Relaxed structures from a DFT study of the etch step (*Si)GeH2Cl + H(g) → *Si• + GeH3Cl(g) (H• breaking the last Ge-Si back bond, from the Ge side) on Si(111), with one H on each top Si atom

They can include metastable forms, forms that only their symmetry keeps from distorting, and reference structures, such as a clean host or a free molecule. Many lattices were held, and may come from another functional. Learned potentials proposed many of the starting structures, and made any amorphous part.

A slab (1 Cl, 1 Ge, 20 H and 54 Si atoms, net moment 1 μB), relaxed in r2SCAN+rVV10 with the first 27 atoms held:
76
Lattice="11.531 0 0 -5.7655 9.9861 0 0 0 27.5" pbc="T T F"
H 1.922 1.11 6
H 5.765 1.11 6
H 9.609 1.11 6
H 0 4.438 6
H 3.844 4.438 6
H 7.687 4.438 6
H -1.922 7.767 6
H 1.922 7.767 6
H 5.766 7.767 6
Si 1.922 1.11 7.496
Si 5.765 1.11 7.496
Si 9.609 1.11 7.496
Si 0 4.438 7.496
Si 3.844 4.438 7.496
Si 7.687 4.438 7.496
Si -1.922 7.767 7.496
Si 1.922 7.767 7.496
Si 5.766 7.767 7.496
Si 0 0 8.28
Si 3.844 0 8.28
Si 7.687 0 8.28
Si -1.922 3.329 8.28
Si 1.922 3.329 8.28
Si 5.766 3.329 8.28
Si -3.844 6.657 8.28
Si 0 6.657 8.28
Si 3.844 6.657 8.28
Si 0 0.002 10.627
Si 3.846 0.002 10.628
Si 7.688 0.001 10.628
Si -1.92 3.328 10.628
Si 1.922 3.33 10.631
Si 5.765 3.327 10.629
Si -3.841 6.658 10.621
Si 0.004 6.659 10.629
Si 3.842 6.658 10.629
Si 0.002 2.22 11.42
Si 3.843 2.219 11.421
Si 7.688 2.22 11.415
Si -1.92 5.549 11.405
Si 1.924 5.547 11.424
Si 5.77 5.549 11.401
Si -3.842 8.876 11.402
Si 0.002 8.879 11.416
Si 3.845 8.878 11.414
Si 5.776 5.552 13.748
Si -3.839 8.874 13.746
Si 0.003 2.219 13.773
Si 3.841 2.211 13.777
Si 7.689 2.219 13.767
Si -1.916 5.549 13.75
Si 1.919 5.55 13.781
Si 0.001 8.878 13.768
Si 3.845 8.878 13.765
Si 1.918 1.095 14.531
Si 5.769 1.11 14.536
Si 9.612 1.11 14.529
Si -0.007 4.438 14.536
Si 3.854 4.441 14.512
Si 7.696 4.441 14.517
Si -1.922 7.765 14.519
Si 1.925 7.772 14.534
Si 5.772 7.77 14.514
H 1.913 1.045 16.021
H 5.77 1.118 16.032
H 9.607 1.109 16.023
H -0.044 4.455 16.027
H 7.702 4.451 16.013
H -1.931 7.762 16.014
H 1.921 7.782 16.03
H 5.786 7.769 16.008
Ge 4.05 4.52 16.887
H 5.277 3.759 17.393
H 4.037 5.932 17.477
Cl 2.342 3.506 17.777
H 4.409 5.091 19.838

A slab (1 Cl, 1 Ge, 20 H and 54 Si atoms, net moment 1 μB), relaxed in r2SCAN+rVV10 with the first 27 atoms held:
76
Lattice="11.531 0 0 -5.7655 9.9861 0 0 0 27.5" pbc="T T F"
H 1.922 1.11 6
H 5.765 1.11 6
H 9.609 1.11 6
H 0 4.438 6
H 3.844 4.438 6
H 7.687 4.438 6
H -1.922 7.767 6
H 1.922 7.767 6
H 5.766 7.767 6
Si 1.922 1.11 7.496
Si 5.765 1.11 7.496
Si 9.609 1.11 7.496
Si 0 4.438 7.496
Si 3.844 4.438 7.496
Si 7.687 4.438 7.496
Si -1.922 7.767 7.496
Si 1.922 7.767 7.496
Si 5.766 7.767 7.496
Si 0 0 8.28
Si 3.844 0 8.28
Si 7.687 0 8.28
Si -1.922 3.329 8.28
Si 1.922 3.329 8.28
Si 5.766 3.329 8.28
Si -3.844 6.657 8.28
Si 0 6.657 8.28
Si 3.844 6.657 8.28
Si 0 0.002 10.627
Si 3.845 0.001 10.627
Si 7.688 0.001 10.628
Si -1.921 3.327 10.628
Si 1.922 3.329 10.631
Si 5.765 3.326 10.629
Si -3.841 6.657 10.621
Si 0.002 6.658 10.629
Si 3.842 6.658 10.629
Si 0.001 2.219 11.421
Si 3.843 2.218 11.421
Si 7.688 2.219 11.416
Si -1.921 5.547 11.406
Si 1.923 5.546 11.422
Si 5.769 5.549 11.401
Si -3.843 8.874 11.401
Si 0.001 8.878 11.415
Si 3.845 8.877 11.413
Si 5.775 5.551 13.747
Si -3.839 8.873 13.744
Si 0.003 2.219 13.775
Si 3.841 2.209 13.778
Si 7.688 2.217 13.767
Si -1.917 5.547 13.752
Si 1.917 5.549 13.778
Si 0 8.876 13.766
Si 3.845 8.877 13.764
Si 1.917 1.092 14.531
Si 5.769 1.107 14.534
Si 9.611 1.109 14.529
Si -0.006 4.437 14.538
Si 3.853 4.44 14.508
Si 7.695 4.44 14.519
Si -1.923 7.763 14.518
Si 1.924 7.771 14.531
Si 5.772 7.769 14.513
H 1.913 1.036 16.02
H 5.77 1.106 16.03
H 9.606 1.105 16.023
H -0.036 4.458 16.03
H 7.696 4.451 16.014
H -1.932 7.763 16.013
H 1.921 7.779 16.026
H 5.786 7.77 16.008
Ge 4.026 4.513 16.884
H 5.251 3.769 17.417
H 3.984 5.926 17.467
Cl 2.308 3.486 17.742
H 4.013 4.773 19.888

A slab (1 Cl, 1 Ge, 20 H and 54 Si atoms, net moment 1 μB), relaxed in r2SCAN+rVV10 with the first 27 atoms held:
76
Lattice="11.531 0 0 -5.7655 9.9861 0 0 0 27.5" pbc="T T F"
H 1.922 1.11 6
H 5.765 1.11 6
H 9.609 1.11 6
H 0 4.438 6
H 3.844 4.438 6
H 7.687 4.438 6
H -1.922 7.767 6
H 1.922 7.767 6
H 5.766 7.767 6
Si 1.922 1.11 7.496
Si 5.765 1.11 7.496
Si 9.609 1.11 7.496
Si 0 4.438 7.496
Si 3.844 4.438 7.496
Si 7.687 4.438 7.496
Si -1.922 7.767 7.496
Si 1.922 7.767 7.496
Si 5.766 7.767 7.496
Si 0 0 8.28
Si 3.844 0 8.28
Si 7.687 0 8.28
Si -1.922 3.329 8.28
Si 1.922 3.329 8.28
Si 5.766 3.329 8.28
Si -3.844 6.657 8.28
Si 0 6.657 8.28
Si 3.844 6.657 8.28
Si 0 0.001 10.627
Si 7.687 0 10.628
Si -1.922 3.328 10.628
Si 1.923 3.328 10.632
Si 5.764 3.328 10.632
Si -3.841 6.659 10.623
Si -0.001 6.658 10.624
Si 3.843 6.656 10.631
Si -1.921 9.984 10.625
Si 0.001 2.219 11.415
Si 3.843 2.213 11.417
Si 7.687 2.219 11.415
Si -1.921 5.548 11.406
Si 1.918 5.549 11.415
Si 5.771 5.55 11.409
Si -3.843 8.876 11.407
Si 0.001 8.876 11.411
Si 3.844 8.876 11.412
Si 0.002 2.218 13.767
Si 3.842 2.21 13.776
Si 7.688 2.218 13.766
Si -1.919 5.547 13.754
Si 1.914 5.549 13.772
Si 5.774 5.553 13.764
Si -3.84 8.878 13.755
Si 0.001 8.873 13.761
Si 3.843 8.876 13.763
Si 3.846 4.439 14.435
Si 1.919 1.103 14.533
Si 5.769 1.103 14.527
Si 9.611 1.108 14.524
Si -0.005 4.435 14.531
Si 7.694 4.439 14.521
Si -1.921 7.764 14.52
Si 1.924 7.768 14.529
Si 5.77 7.773 14.52
H 1.916 1.081 16.026
H 5.772 1.088 16.022
H 9.607 1.104 16.02
H -0.028 4.445 16.025
H 7.706 4.449 16.018
H -1.924 7.761 16.016
H 1.923 7.77 16.025
H 5.777 7.78 16.016
H 5.471 3.366 17.34
H 4.771 5.789 17.488
Cl 2.554 3.807 17.772
Ge 4.617 4.392 18.069
H 4.835 4.365 19.576

A slab (1 Cl, 1 Ge, 20 H and 54 Si atoms, net moment 1 μB), relaxed in r2SCAN+rVV10 with the first 27 atoms held:
76
Lattice="11.531 0 0 -5.7655 9.9861 0 0 0 27.5" pbc="T T F"
H 1.922 1.11 6
H 5.765 1.11 6
H 9.609 1.11 6
H 0 4.438 6
H 3.844 4.438 6
H 7.687 4.438 6
H -1.922 7.767 6
H 1.922 7.767 6
H 5.766 7.767 6
Si 1.922 1.11 7.496
Si 5.765 1.11 7.496
Si 9.609 1.11 7.496
Si 0 4.438 7.496
Si 3.844 4.438 7.496
Si 7.687 4.438 7.496
Si -1.922 7.767 7.496
Si 1.922 7.767 7.496
Si 5.766 7.767 7.496
Si 0 0 8.28
Si 3.844 0 8.28
Si 7.687 0 8.28
Si -1.922 3.329 8.28
Si 1.922 3.329 8.28
Si 5.766 3.329 8.28
Si -3.844 6.657 8.28
Si 0 6.657 8.28
Si 3.844 6.657 8.28
Si 0 0.002 10.627
Si 3.845 0.001 10.628
Si 7.688 0 10.628
Si -1.92 3.327 10.628
Si 1.922 3.328 10.631
Si 5.765 3.326 10.629
Si -3.84 6.659 10.621
Si 0.003 6.657 10.628
Si 3.842 6.658 10.628
Si 0.002 2.219 11.421
Si 3.844 2.218 11.421
Si 7.689 2.219 11.415
Si -1.921 5.548 11.405
Si 1.924 5.546 11.421
Si 5.77 5.549 11.399
Si -3.843 8.876 11.405
Si 0.002 8.877 11.413
Si 3.845 8.877 11.414
Si 5.776 5.552 13.745
Si -3.839 8.875 13.75
Si 0.004 2.219 13.774
Si 3.843 2.209 13.777
Si 7.69 2.217 13.766
Si -1.919 5.548 13.75
Si 1.917 5.548 13.777
Si 0.001 8.874 13.763
Si 3.845 8.877 13.765
Si 1.919 1.097 14.536
Si 5.771 1.104 14.531
Si 9.612 1.109 14.529
Si -0.008 4.438 14.535
Si 3.854 4.44 14.505
Si 7.694 4.439 14.517
Si -1.922 7.763 14.519
Si 1.925 7.77 14.53
Si 5.772 7.769 14.516
H 1.919 1.055 16.026
H 5.776 1.095 16.026
H 9.608 1.105 16.024
H -0.044 4.458 16.025
H 7.696 4.451 16.012
H -1.927 7.761 16.014
H 1.921 7.776 16.025
H 5.782 7.765 16.011
Ge 4.038 4.539 16.876
H 5.259 3.796 17.422
H 4.011 5.966 17.426
Cl 2.32 3.551 17.776
H 4.622 4.834 19.9
